According to r²SCAN, Pt3Ga (space group Pm-3m) (on the lattice of Pt3Sn) has a DOS within ~0.2 eV of E_F of 0.747 states/eV per atom and a Fermi-surface average of v_F of 3.351 10⁵ m/s.

At the r²SCAN level, Na2TiCrS4 (space group P2/m) (remark: doubtful: the cells may be in different spin or electronic states, so their differences needn't come from the stated change) shows a DOS within ~0.2 eV of E_F of 0.309 states/eV per atom.

At the MS-B86bl level, Mn₄CP (space group No. 97) (on the lattice of Mn4BC) shows a DOS within ~0.2 eV of E_F of 0.849 states/eV per atom, a spin polarization P close to the Fermi level of 24.86 % and a maximum local spin moment of 0.687 μ_B.

At the GGA-PBEsol level, hafnium tantalum nitride (Hf₃TaN₄) (space group No. 25) (+0.75% uniaxial strain along [100]) shows a DOS within ~0.2 eV of E_F of 0.308 states/eV per atom, a strain energy per atom of 0.955 meV/atom and a tension-positive uniaxial stress of 3.735 GPa.

According to HSE, iron copper nickel germanide (Fe₃CuNi₂Ge₂) (space group No. 69) has a DOS within ~0.2 eV of E_F of 0.377 states/eV per atom, a spin polarization P close to the Fermi level of -26.65 % and a maximum local spin moment of 3.231 μ_B.

At the r²SCAN level, intermetallic V₂ZnPd₅ (space group No. 139) shows a DOS within ~0.2 eV of E_F of 0.657 states/eV per atom, a spin polarization P close to the Fermi level of 82.32 % and a maximum local spin moment of 2.172 μ_B.

According to r²SCAN+rVV10, zinc nickel hydride (ZnNiH₃) (space group No. 221) has a DOS within ~0.2 eV of E_F of 0.221 states/eV per atom.

According to r²SCAN+rVV10, B2 MnPd (space group No. 221) (+2% biaxial strain in the (110) plane, other dimensions held) (remark: not the ground state) has a DOS within ~0.2 eV of E_F of 0.517 states/eV per atom, a spin polarization P close to the Fermi level of -44.00 % and a maximum local spin moment of 4.292 μ_B. When unstrained MnPd (P4/mmm) is measured, the ordered moment is 4.4 μB (for Mn, neutron diffraction).

According to rev-vdW-DF2, intermetallic Ba₂CuAu (space group No. 160) (on the lattice of Ba2CuZn) has a DOS within ~0.2 eV of E_F of 0.620 states/eV per atom and a Fermi-surface average of v_F of 3.726 10⁵ m/s.

At the HSE level, Y2NiP (space group Amm2) shows a DOS within ~0.2 eV of E_F of 0.538 states/eV per atom and a Fermi-surface average of v_F of 3.319 10⁵ m/s.

At the HSE level, intermetallic TiW₆Ga (space group No. 38) (remark: doubtful: the average over energy may be far from the value at the Fermi level itself, and can even change the other way) shows a DOS within ~0.2 eV of E_F of 0.484 states/eV per atom.

According to rMS-RPBEl, intermetallic CoInSn₄ (space group No. 123) (on the lattice of CoAuSn4) (remark: doubtful) has a DOS within ~0.2 eV of E_F of 0.506 states/eV per atom.

At the r²SCAN+rVV10 level, Ca2LaC2 (space group R-3m) (on the lattice of Ca2LaN2) shows a DOS within ~0.2 eV of E_F of 1.453 states/eV per atom.

At the GGA-PBEsol level, Sn₅Ge₂Si₃ (space group No. 44) (-1.6% biaxial strain in the (100) plane) shows a DOS within ~0.2 eV of E_F of 0.131 states/eV per atom, a strain energy per atom of 3.670 meV/atom and an average of the two in-plane principal stresses (tension taken as positive) of -1.335 GPa.

At the HSE level, BaMg3La2 (space group P4/mmm) shows a DOS within ~0.2 eV of E_F of 0.828 states/eV per atom.

At the GGA-PBEsol level, Ca3AlO (space group Pm-3m) (+1% uniaxial strain along [110], other dimensions held) shows a DOS within ~0.2 eV of E_F of 0.711 states/eV per atom, a strain energy per atom of 0.722 meV/atom and a tension-positive uniaxial stress of 1.074 GPa.